Compound  Case  Functional  Remark  C 1s BE (vs. E_vac of the adsorbate-free surface, one-point calibration to experiment) [eV]
amorphous SiO₂ with 4.1 Si-CH₃ groups/nm²  C atom (in C2H4; bonded to 2 H and C, and to C of the surface) of reacted C2H4 (turned into C3H7 (with CH3 from the slab, on Si)), at a coverage of 0.69/nm²  PBEsol ΔSCF on r²SCAN+rVV10 geometries  its lab check passed, but had no case like this; one small patch, and a learned potential made the glass; other products may be lower  289.83